PBEsol run on CaZr2Ir2 (Fmmm) finished: volume = 21.9 Å³/atom
r2SCAN+SOC run on NbOsSb (F-43m), neutral Os-on-Sb antisite, 24-atom cell finished: net spin moment of the cell = 0.986 μB, largest spin moment on one atom = 0.426 μB, largest orbital moment on one atom, in size = 0.069 μB
PBEsol+DMFT run on intermetallic Ti2CoZn (P4/mmm) finished: largest lasting moment of a d shell in the paramagnet = 0.446 μB, largest instantaneous moment of a d shell = 1.684 μB
MACE-MPA-0 (machine-learned potential) run on hafnium silicide Hf3Si (Pm-3n), point defect Sc_Hf, 1 in every 24 substituted finished: substitution energy = 0.18 eV
r²SCAN run on intermetallic Ta5Cu(110) slab (C2/m), 12.8 Å thick finished: work function = 3.84 eV
HSE06 run on intermetallic Sr2Pt3Sn (R-3m), neutral point defect H_i, calculated in a cell of 24 atoms finished: density of states within about 0.4 eV of the Fermi level = 0.348 states/eV per atom
LDA run on barium iridium germanide Ba3Ir4Ge4 (I-42m), point defect Ru_Ir, 1 in every 12 substituted finished: density of states within about 0.4 eV of the Fermi level = 0.560 states/eV per atom
GAM run on Ti3ZnCN (P-3m1), Se substituting for C, 1 in 8 (remark: doubtful: it includes the strain energy of another functional's geometry) finished: substitution energy = 2.16 eV
PBEsol+U run on strontium iron ruthenium oxide SrFeRuO6 (P312) (remark: doubtful: the cell isn't fully relaxed) finished: volume = 13.5 Å³/atom
SOGGA run on tantalum manganese boride TaMnB4 (P6/mmm), point defect Co_Mn, 1 in every 8 substituted finished: density of states within about 0.4 eV of the Fermi level = 0.308 states/eV per atom, spin polarisation near the Fermi level = 1.87 %, net spin moment of the cell = 3.173 μB, largest spin moment on one atom = 2.032 μB
PBEsol run on intermetallic VPd2Cu, (110) slab, slab thickness of about 8 Å finished: work function = 4.75 eV
MACE-MPA-0 (machine-learned potential) run on C (R-3m), point defect P_C (site 1 of 2), 1 in every 64 substituted (remark: doubtful: it includes the strain energy of another functional's geometry) finished: substitution energy = 2.73 eV